Q: What does r2SCAN meta-GGA give for Sr3Ca2Pt4Zn2P6 (P-3m1)?
A: The states at Fermi level is 0.329 per eV per atom.

Task: estimate the r2SCAN meta-GGA result for AgO (P42/mmc).
Answer: states at Fermi level 0.424 per eV per atom